Calculated properties

Formula & Space group & Method & B0 [GPa] \\
\hline
nickel(II) stannate & R3c, rhombohedral & r²SCAN+U & 195 \\
C₃Cr₂Ti₂ & C2/m, monoclinic & DFT (r2SCAN) & 197 \\
Ga₃Sb₃Zr₁₀ & P-62m, hexagonal & r²SCAN+rVV10 & 119 \\
YZr4N5 & I4/m & DFT (r2SCAN) & 243 \\
O₁₂W₂Y₅ & C2/m, monoclinic & r²SCAN+U & 173 \\
C₂NbPb₂Ti₃ & P3m1, trigonal & r²SCAN+rVV10 & 130 \\
AlNTi₃ & Cmcm, orthorhombic & DFT-LDA & 164 \\
1T-CrTe2 & P-3m1 & r²SCAN+D3 & 40 \\
V3S4 & C2/m & DFT (r2SCAN) & 84 \\
ScSnZr & P4/nmm, tetragonal & DFT (r2SCAN) & 93 \\
Sr2Pt7AlAs3 & I-4m2 & DFT (r2SCAN) & 137 \\
Ba₂₄MnO₄₀Sn₇ & I-4, tetragonal & DFT (r2SCAN) & 47 \\
CrHf₇O₃₂Zn₁₆ & C2/m, monoclinic & DFT (r2SCAN) & 103 \\
zinc diazide & C2, monoclinic & DFT (r2SCAN) & 20 \\
BaCa₂Pd & Cmcm, orthorhombic & r²SCAN+rVV10 & 21 \\
Zn2OSe & I-42d & DFT (r2SCAN) & 98 \\